DFT-PBE run on ordered PdTe0.5S1.5 in P2_1, No. 4 finished: density of states within about 0.4 eV of the Fermi energy = 0.594 states/eV per atom
DFT-PBE run on NaLiBa2Ca4N2 in Amm2, No. 38 finished: density of states within about 0.4 eV of the Fermi energy = 0.674 states/eV per atom
GFN1-xTB (tight binding) run on Ge2Si2C in R3m, No. 160 finished: density of states within about 0.4 eV of the Fermi energy = 0.186 states/eV per atom, shear modulus (VRH average) = 33.65 GPa, Hill Young's modulus E_H = 89.75 GPa, C11 = 125.7 GPa, C12 = 76.04 GPa, C13 = 55.88 GPa
DFT-PBE run on osbornite (titanium(III) nitride), N-site S, 25% S finished: density of states within about 0.4 eV of the Fermi energy = 0.585 states/eV per atom
DFT-PBEsol run on Hf5ZrN6 in P2/m, No. 10, N-site C (site 1 of 4), 16.7% C finished: density of states within about 0.4 eV of the Fermi energy = 0.273 states/eV per atom
DFT-PBEsol run on ThCo2Si2 in I4/mmm, No. 139, Si-site Ga, 1 in 10 finished: density of states within about 0.4 eV of the Fermi energy = 0.779 states/eV per atom, total magnetization of the cell = 4.124 μB, maximum spin magnetic moment on a single atom = 0.435 μB
optB88-vdW run on RuCuAl3 in I4mm, No. 107, Al-site Ge (next to 2 Al, 4 Cu and 4 Ru), 1 in 15 (remark: doubtful) finished: density of states within about 0.4 eV of the Fermi energy = 0.335 states/eV per atom
DFT-r2SCAN run on ThRh3 in Pm-3m finished: density of states within about 0.4 eV of the Fermi energy = 0.890 states/eV per atom
PBE+SOC run on LaRu3Si2 in P6/mmm, No. 191 (remark: doubtful: the average over energy may be far from the value at the Fermi level itself, and can even change the other way) finished: density of states within about 0.4 eV of the Fermi energy = 0.848 states/eV per atom
DFT-r2SCAN run on TaMoS4 in P-6m2, No. 187, S-site P (next to 3 Mo), 1 in 36 finished: density of states within about 0.4 eV of the Fermi energy = 0.365 states/eV per atom
LAK run on Nb3MoCN2 in I4mm, No. 107, neutral N on the C site, 35-atom cell finished: density of states within about 0.4 eV of the Fermi energy = 0.418 states/eV per atom
r²SCAN+D3(BJ) run on AgAlTe2 in Pm finished: density of states within about 0.4 eV of the Fermi energy = 0.436 states/eV per atom
DFT-PBEsol run on ordered Si0.5Ge2.5C2 in Cm, No. 8 finished: density of states within about 0.4 eV of the Fermi energy = 0.202 states/eV per atom
DFT-PBEsol run on zirconium(IV) carbide (ZrC) in Immm, No. 71 finished: density of states within about 0.4 eV of the Fermi energy = 0.164 states/eV per atom, direction-averaged Drude plasma frequency = 3.181 eV, bulk resistivity × MFP, directional mean = 30.78 10⁻¹⁶ Ω m²
vdW-DF-C09 run on TaMo3Se8 in Cm, No. 8 finished: density of states within about 0.4 eV of the Fermi energy = 0.348 states/eV per atom
RPBE run on NbSi7C8 in P3m1 finished: density of states within about 0.4 eV of the Fermi energy = 0.125 states/eV per atom